Calculated properties

tetragonal strontium titanium trioxide, H_{i} defect, charge +1, C1 but nearly C2v symmetry, atom: the defect's H, with 1 O, 2 Ti and 2 Sr as neighbours by r2SCAN (remark: the perfect host has unstable modes in r2SCAN) => d(H···O) to the closest acceptor that O–H points towards 2.03 Å, donor–acceptor distance d(O···O) for the closest acceptor faced by O–H 2.69 Å, donor–hydrogen–acceptor angle for O–H and the nearest acceptor it faces (O) 124 deg
rutile GeO2 in P42/mnm, Si on Ge's site next to interstitial H, charge +1, Cs symmetry, atom: the defect's H, with 1 O as neighbours by r2SCAN => d(H···O) to the closest acceptor that O–H points towards 1.94 Å, donor–acceptor distance d(O···O) for the closest acceptor faced by O–H 2.92 Å, donor–hydrogen–acceptor angle for O–H and the nearest acceptor it faces (O) 172 deg